Calculated properties

When LiPt6Be (R-3) is calculated with r2SCAN, the ρ_calc is 17.11 g/cm³, the decomposition energy ΔEd (compound minus competing phases) is 229 meV/atom, the E_coh per atom is 5.16 eV atom⁻¹ and the density of states at the Fermi energy is 0.96 per eV per atom.
When Li5Zn2Al (R-3m) is calculated with PBE, the ρ_calc is 2.55 g/cm³, the decomposition energy ΔEd (compound minus competing phases) is 4 meV/atom, the E_coh per atom is 1.89 eV atom⁻¹ and the density of states at the Fermi energy is 0.36 per eV per atom.
When copper germanium selenide (P31m) is calculated with r2SCAN, the ρ_calc is 5.54 g/cm³, the E_coh per atom is 3.42 eV atom⁻¹ and the density of states at the Fermi energy is 0.441 per eV per atom. In experiments on Cu2GeSe3 (tetragonal), the density is 5.57 g/cm³ (300 K).
When BaVHO2 (P4/mmm) is calculated with r2SCAN+U+rVV10, the ρ_calc is 5.93 g/cm³ and the decomposition energy ΔEd (compound minus competing phases) is -77 meV/atom.
When Ba5Co2O10 (I422) is calculated with r2SCAN+U, the ρ_calc is 5.03 g/cm³, the decomposition energy ΔEd (compound minus competing phases) is 174 meV/atom and the density of states at the Fermi energy is 0.54 per eV per atom.
When LiMnWCl6 (P312) is calculated with r2SCAN, the ρ_calc is 3.64 g/cm³, the decomposition energy ΔEd (compound minus competing phases) is 43 meV/atom and the E_coh per atom is 3.69 eV atom⁻¹.
When LiVBr3 (R32) is calculated with r2SCAN+rVV10, the ρ_calc is 4.25 g/cm³ and the E_coh per atom is 3.63 eV atom⁻¹.
When PtSnSe (Pca21) is calculated with PBE, the ρ_calc is 10.12 g/cm³, the decomposition energy ΔEd (compound minus competing phases) is -81 meV/atom and the E_coh per atom is 4.34 eV atom⁻¹.